Calculated properties

CsHgN3O6 [R3] by AM05 (remark: doubtful) => hole mass (harmonic mean over directions) 1.282 m_e
RuO4 [C2/c], at 1 GPa by HSE06+D3 (remark: doubtful) => hole mass (harmonic mean over directions) 4.293 m_e
fergusonite lutetium orthoniobate [C2/c], +2% uniaxial strain along [010] by DFT-r2SCAN => hole mass (harmonic mean over directions) 1.814 m_e, energy relative to the unstrained cell 2.988 meV/atom, uniaxial stress, positive in tension 3.969 GPa
C₁₀H₁₂O₈ [P1̄], at 6 GPa by rVV10 => hole mass (harmonic mean over directions) 3.249 m_e
Ba₂ZnAsSb [Cmc2₁] by PBEsol+D3 => hole mass (harmonic mean over directions) 0.181 m_e
C6H18BGaO [P21/c], at 0.5 GPa by rVV10 => hole mass (harmonic mean over directions) 3.736 m_e
PbGe2Cl6 [C2/m], -2% uniaxial strain along [100] by r2SCAN+rVV10 => hole mass (harmonic mean over directions) 2.393 m_e
dolomite CaMgC2O6 [R-3], +1.6% uniaxial strain along [11-20] by optB88-vdW (remark: doubtful) => hole mass (harmonic mean over directions) 3.853 m_e
GaAl₄Sb₅ [I4̄m2] by DFT-r2SCAN => hole mass (harmonic mean over directions) 0.173 m_e, shear modulus (Hill average) 32.97 GPa, Young's modulus (Hill average) 82.58 GPa, elastic constant C11 105.4 GPa, elastic constant C12 21.26 GPa
Ba₃MgTa₂S₉ [P3̄m1] by DFT-r2SCAN => hole mass (harmonic mean over directions) 0.588 m_e
GaAlPAs [P3m1], +3% biaxial strain in the (0001) plane by PBEsol+D3(BJ) => hole mass (harmonic mean over directions) 0.204 m_e, energy relative to the unstrained cell 20.63 meV/atom, mean in-plane stress, positive in tension 5.048 GPa
SbNO [I212121], -4.5% uniaxial strain along [001] by HLE17 => hole mass (harmonic mean over directions) 4.311 m_e
Ca2MnCl6 [R-3] by DFT (LDA) (remark: doubtful) => hole mass (harmonic mean over directions) 3.986 m_e
ScGaO₃ [C2/c] by DFT-PBEsol => hole mass (harmonic mean over directions) 2.270 m_e
CdZnPbSe₄ [I4̄], on the lattice of CdZnSnSe4 by DFT-PBEsol (remark: doubtful: the gap is so narrow that the bands may be inverted) => hole mass (harmonic mean over directions) 0.121 m_e
Pb₄Mg₂Se₅Te [P3̄m1], +2.4% biaxial strain in the (11-20) plane, other dimensions held by DFT-r2SCAN => hole mass (harmonic mean over directions) 0.200 m_e, energy relative to the unstrained cell 11.45 meV/atom, mean in-plane stress, positive in tension 2.612 GPa